Computed values

Calculations on ThTl$_{2}$F$_{6}$ in No. 189 with r²SCAN yield an E$_{g}$ (r2SCAN, no SOC) of 4.17 eV. Calculations on AuLaOTe in No. 129 with r²SCAN yield an E$_{g}$ (r2SCAN, no SOC) of 1.22 eV. Calculations on MgCaBaBr$_{6}$ in No. 163 with r²SCAN yield an E$_{g}$ (r2SCAN, no SOC) of 5.25 eV. With r²SCAN, we obtain for GaNaSeS in No. 9 an E$_{g}$ (r2SCAN, no SOC) of 2.83 eV.